HSE06 on r2SCAN geometries predicts that an O atom (bonded to 2 In and 1 Zn; to 2 In, 1 Ga and 1 Zn without the defect; 2.53 Å from the defect) at an O vacancy (charge 0; the missing O was bonded to 1 In, 1 Ga and 2 Zn; nearest metals Ga at 1.7 Å, Zn at 1.8 Å, Zn at 2.3 Å, In at 2.4 Å and Zn at 3.2 Å) in InGaZnO4 in the amorphous phase (remark: such values missed their lab check; a learned potential made the glass) has a nuclear quadrupole coupling constant C_Q of ¹⁷O of 3.80 MHz. LAK on r2SCAN geometries gives an O atom (bonded to 1 In and 3 Zn at 1.95 to 2.21 Å) in amorphous In-Zn oxide (In:Zn = 1:3) (defect-free, quenched sample 2) (remark: such values missed their lab check; a learned potential made the glass) a nuclear quadrupole coupling constant C_Q of ¹⁷O of -2.04 MHz. HSE06 on r2SCAN geometries gives an O atom (bonded to 3 In; 2.92 Å from the defect) at an O vacancy holding one H (charge -1; as H on metal; the missing O was bonded to 2 In and 1 Ga; nearest metals In at 1.4 Å, In at 1.9 Å, Ga at 2.2 Å, In at 3.4 Å and In at 3.4 Å) in amorphous InGaO_x (In/Ga = 2/1) (remark: such values missed their lab check; a learned potential made the glass; metals trap two of the electrons, and in HSE06 such forms are almost never as stable as charge +1) a nuclear quadrupole coupling constant C_Q of ¹⁷O of 3.05 MHz. LAK on r2SCAN geometries gives an O atom (bonded to 1 Ga and 3 Zn; to 1 Ga and 2 Zn without the defect; 2.42 Å from the defect) at interstitial H (charge -1; as H on metal; nearest metals Zn at 1.7 Å, Zn at 1.8 Å, Ga at 2.2 Å, Zn at 2.9 Å and Zn at 3.1 Å) in amorphous In-Ga-Zn oxide (In:Ga:Zn = 1:1:2) (remark: such values missed their lab check; a learned potential made the glass; usually not the lowest form at this charge; includes a lasting rearrangement of the glass) a nuclear quadrupole coupling constant C_Q of ¹⁷O of 2.10 MHz. r2SCAN with semicore states gives an O atom (bonded to 4 In at 2.14 to 2.24 Å) in amorphous InZnO_x (In/Zn = 1/1) (defect-free, quenched sample 2) (remark: such values missed their lab check; a learned potential made the glass) a nuclear quadrupole coupling constant C_Q of ¹⁷O of -2.06 MHz. r²SCAN predicts that an O atom (bonded to 1 In and 2 Zn at 1.86 to 2.04 Å) in amorphous InZnO_x (In/Zn = 5/1) (defect-free, quenched sample 2) (remark: such values missed their lab check; a learned potential made the glass) has a nuclear quadrupole coupling constant C_Q of ¹⁷O of 4.97 MHz and an asymmetry ηQ of the quadrupole coupling tensor of 0.87. HSE06 on r2SCAN geometries gives an O atom (bonded to 2 In and 2 Ga at 1.89 to 2.30 Å) in amorphous InGaO_x (In/Ga = 1/1) (defect-free, quenched sample 2) (remark: such values missed their lab check; a learned potential made the glass) a nuclear quadrupole coupling constant C_Q of ¹⁷O of 1.78 MHz. LAK on r2SCAN geometries gives an O atom (bonded to 4 Ga; 2.65 Å from the defect) at interstitial H (charge -1; as H on metal; nearest metals Ga at 1.5 Å, Ga at 2.7 Å, Ga at 2.9 Å, Ga at 3.1 Å and Ga at 3.4 Å) in amorphous Ga2O3 (remark: such values missed their lab check; a learned potential made the glass; usually not the lowest form at this charge) a nuclear quadrupole coupling constant C_Q of ¹⁷O of 1.49 MHz. HSE06 on r2SCAN geometries predicts that an O atom (bonded to 3 In and 1 Ga; 2.75 Å from the defect) at an O vacancy (charge 0; the missing O was bonded to 2 In, 1 Ga and 1 Zn; nearest metals Ga at 1.7 Å, In at 2.0 Å, In at 2.2 Å, Zn at 2.2 Å and Zn at 3.1 Å) in amorphous indium gallium zinc oxide with an atomic ratio of In:Ga:Zn = 2:1:1 (remark: such values missed their lab check; a learned potential made the glass; it may ionize in a larger cell) has a nuclear quadrupole coupling constant C_Q of ¹⁷O of -2.17 MHz. HSE06 on r2SCAN geometries gives an O atom (bonded to 2 Ga and 1 Zn at 1.83 to 1.96 Å) in amorphous indium gallium zinc oxide with an atomic ratio of In:Ga:Zn = 4:2:3 (defect-free, quenched sample 2) (remark: such values missed their lab check; a learned potential made the glass) a nuclear quadrupole coupling constant C_Q of ¹⁷O of 5.85 MHz. LAK on r2SCAN geometries predicts that an O atom (bonded to 2 In, 1 Ga and 1 Zn at 1.98 to 2.21 Å) in amorphous indium gallium zinc oxide with an atomic ratio of In:Ga:Zn = 4:1:1 (defect-free, quenched sample 4) (remark: such values missed their lab check; a learned potential made the glass) has a nuclear quadrupole coupling constant C_Q of ¹⁷O of -2.38 MHz. HSE06 on r2SCAN geometries predicts that an O atom (bonded to 3 In and 1 Zn; 3.71 Å from the defect) at interstitial H (charge +1; as a hydroxyl; nearest metals In at 2.6 Å, Zn at 2.6 Å, In at 2.7 Å, In at 3.1 Å and In at 3.2 Å) in amorphous InZnO_x (In/Zn = 2/1) (remark: such values missed their lab check; a learned potential made the glass; includes a lasting rearrangement of the glass) has a nuclear quadrupole coupling constant C_Q of ¹⁷O of -3.48 MHz. r²SCAN gives an O atom (bonded to 3 In and 1 Zn; 2.69 Å from the defect) at an O vacancy holding two H (charge +2; as one H on metal and a hydroxyl; the missing O was bonded to 3 In and 1 Ga; nearest metals Ga at 1.8 Å, In at 2.3 Å, In at 2.3 Å, In at 2.3 Å and In at 3.5 Å) in amorphous indium gallium zinc oxide with an atomic ratio of In:Ga:Zn = 5:1:3 (remark: such values missed their lab check; a learned potential made the glass) a nuclear quadrupole coupling constant C_Q of ¹⁷O of 2.86 MHz and an asymmetry ηQ of the quadrupole coupling tensor of 0.29. r²SCAN predicts that an O atom (bonded to 2 In and 1 Zn at 1.90 to 2.08 Å) in amorphous indium gallium zinc oxide with an atomic ratio of In:Ga:Zn = 3:2:1 (defect-free, quenched sample 1) (remark: such values missed their lab check; a learned potential made the glass) has a nuclear quadrupole coupling constant C_Q of ¹⁷O of 4.59 MHz and an asymmetry ηQ of the quadrupole coupling tensor of 0.67. r²SCAN gives an O atom (bonded to 1 In, 1 Ga and 2 Zn; to 1 In, 1 Ga and 1 Zn without the defect; 3.15 Å from the defect) at an O vacancy (charge 0; the missing O was bonded to 2 In, 1 Ga and 1 Zn; nearest metals Zn at 1.5 Å, In at 1.9 Å, Ga at 2.5 Å, In at 2.6 Å and Zn at 3.1 Å) in amorphous indium gallium zinc oxide with an atomic ratio of In:Ga:Zn = 2:1:2 (remark: such values missed their lab check; a learned potential made the glass) a nuclear quadrupole coupling constant C_Q of ¹⁷O of 3.34 MHz and an asymmetry ηQ of the quadrupole coupling tensor of 0.88. r²SCAN gives an O atom (bonded to 1 Ga and 2 Zn; 3.28 Å from the defect) at interstitial H (charge -1; as H on metal; nearest metals Zn at 1.7 Å, Zn at 1.7 Å, Ga at 2.8 Å, Ga at 3.0 Å and Ga at 3.4 Å) in amorphous indium gallium zinc oxide with an atomic ratio of In:Ga:Zn = 1:3:2 (remark: such values missed their lab check; a learned potential made the glass; usually not the lowest form at this charge) a nuclear quadrupole coupling constant C_Q of ¹⁷O of 5.35 MHz and an asymmetry ηQ of the quadrupole coupling tensor of 0.79. HSE06 on r2SCAN geometries predicts that an O atom (bonded to 3 In; 3.34 Å from the defect) at an O vacancy (charge 0; the missing O was bonded to 2 In and 1 Ga; nearest metals In at 1.7 Å, In at 1.9 Å, Ga at 2.3 Å, In at 3.3 Å and In at 3.7 Å) in amorphous indium gallium zinc oxide with an atomic ratio of In:Ga:Zn = 3:1:2 (remark: such values missed their lab check; a learned potential made the glass; it may ionize in a larger cell) has a nuclear quadrupole coupling constant C_Q of ¹⁷O of 4.23 MHz. LAK on r2SCAN geometries predicts that an O atom (bonded to 1 Ga and 3 Zn; 2.65 Å from the defect) at an O vacancy (charge 0; the missing O was bonded to 2 Ga and 2 Zn; nearest metals Ga at 1.5 Å, Ga at 1.7 Å, Zn at 2.5 Å, Zn at 2.6 Å and Ga at 3.3 Å) in amorphous GaZnO_x (Ga/Zn = 5/1) (remark: such values missed their lab check; a learned potential made the glass) has a nuclear quadrupole coupling constant C_Q of ¹⁷O of 2.46 MHz. r2SCAN with semicore states predicts that an O atom (bonded to 3 In at 2.05 to 2.15 Å) in amorphous InGaO_x (In/Ga = 3/1) (defect-free, quenched sample 1) (remark: such values missed their lab check; a learned potential made the glass) has a nuclear quadrupole coupling constant C_Q of ¹⁷O of 3.24 MHz. r²SCAN predicts that an O atom (bonded to 3 Ga and 1 Zn; 2.93 Å from the defect) at an O vacancy (charge 0; the missing O was bonded to 1 In and 2 Ga; nearest metals Ga at 1.4 Å, In at 1.7 Å, Ga at 2.9 Å, Zn at 3.3 Å and Ga at 3.4 Å) in amorphous indium gallium zinc oxide with an atomic ratio of In:Ga:Zn = 1:2:1 (remark: such values missed their lab check; a learned potential made the glass) has a nuclear quadrupole coupling constant C_Q of ¹⁷O of 2.88 MHz and an asymmetry ηQ of the quadrupole coupling tensor of 0.79. r²SCAN gives an O atom (bonded to 1 In and 3 Zn; to 1 In and 2 Zn without the defect; 3.37 Å from the defect) at interstitial H (charge +1; as a hydroxyl; nearest metals Zn at 2.4 Å, Zn at 2.6 Å, Zn at 2.6 Å, In at 2.7 Å and Zn at 2.8 Å) in amorphous In-Zn oxide (In:Zn = 1:2) (remark: such values missed their lab check; a learned potential made the glass) a nuclear quadrupole coupling constant C_Q of ¹⁷O of -2.26 MHz and an asymmetry ηQ of the quadrupole coupling tensor of 0.75. HSE06 on r2SCAN geometries gives an O atom (bonded to 2 In and 1 Ga; 2.13 Å from the defect) at interstitial H (charge +1; as a hydroxyl; nearest metals In at 2.5 Å, In at 2.6 Å, Zn at 2.8 Å, In at 3.1 Å and Ga at 3.3 Å) in amorphous indium gallium zinc oxide with an atomic ratio of In:Ga:Zn = 10:1:1 (remark: such values missed their lab check; a learned potential made the glass) a nuclear quadrupole coupling constant C_Q of ¹⁷O of 3.41 MHz. r²SCAN gives an O atom (bonded to 1 Ga and 2 Zn; to 2 Ga and 2 Zn without the defect; 3.23 Å from the defect) at an O vacancy (charge +2; the missing O was bonded to 2 Ga and 1 Zn; nearest metals Zn at 2.6 Å, Ga at 2.9 Å, Ga at 3.0 Å, Ga at 3.1 Å and Ga at 3.2 Å) in amorphous GaZnO_x (Ga/Zn = 2/1) (remark: such values missed their lab check; a learned potential made the glass; the sign means little, as η is near 1) a nuclear quadrupole coupling constant C_Q of ¹⁷O of -3.59 MHz and an asymmetry ηQ of the quadrupole coupling tensor of 0.93. HSE06 on r2SCAN geometries predicts that an O atom (bonded to 1 Ga and 2 Zn; 3.89 Å from the defect) at interstitial H (charge +1; as a hydroxyl; nearest metals Zn at 2.3 Å, Ga at 2.5 Å, Zn at 2.5 Å, In at 2.6 Å and Zn at 2.9 Å) in amorphous indium gallium zinc oxide with an atomic ratio of In:Ga:Zn = 1:1:4 (remark: such values missed their lab check; a learned potential made the glass; includes a lasting rearrangement of the glass; the sign means little, as η is near 1) has a nuclear quadrupole coupling constant C_Q of ¹⁷O of -3.47 MHz. r²SCAN predicts that an O atom (bonded to 1 Ga and 3 Zn; 3.68 Å from the defect) at an O vacancy (charge 0; the missing O was bonded to 1 Ga and 2 Zn; nearest metals Zn at 1.6 Å, Ga at 1.6 Å, Zn at 2.2 Å, Zn at 2.6 Å and Ga at 3.3 Å) in amorphous In-Ga-Zn oxide (In:Ga:Zn = 1:3:6) (remark: such values missed their lab check; a learned potential made the glass; the sign means little, as η is near 1) has a nuclear quadrupole coupling constant C_Q of ¹⁷O of 1.78 MHz and an asymmetry ηQ of the quadrupole coupling tensor of 0.94. HSE06 on r2SCAN geometries predicts that an O atom (bonded to 4 Zn at 1.86 to 2.05 Å) in amorphous InZnO_x (In/Zn = 1/5) (defect-free, quenched sample 2) (remark: such values missed their lab check; a learned potential made the glass) has a nuclear quadrupole coupling constant C_Q of ¹⁷O of -2.83 MHz. r²SCAN gives an O atom (bonded to 2 In and 2 Zn; 3.92 Å from the defect) at an O vacancy (charge +2; the missing O was bonded to 1 In and 2 Zn; nearest metals Zn at 2.2 Å, Zn at 2.3 Å, In at 2.4 Å, Zn at 3.1 Å and In at 3.1 Å) in amorphous indium gallium zinc oxide with an atomic ratio of In:Ga:Zn = 2:1:3 (remark: such values missed their lab check; a learned potential made the glass; the sign means little, as η is near 1) a nuclear quadrupole coupling constant C_Q of ¹⁷O of -2.53 MHz and an asymmetry ηQ of the quadrupole coupling tensor of 0.92. LAK on r2SCAN geometries gives an O atom (bonded to 1 Ga and 2 Zn; 1.73 Å from the defect) at interstitial H (charge +1; as a hydroxyl; nearest metals Ga at 2.4 Å, Ga at 2.6 Å, Zn at 2.6 Å, Zn at 2.6 Å and Zn at 2.6 Å) in amorphous GaZnO_x (Ga/Zn = 1/1) (remark: such values missed their lab check; a learned potential made the glass; includes a lasting rearrangement of the glass) a nuclear quadrupole coupling constant C_Q of ¹⁷O of 3.67 MHz.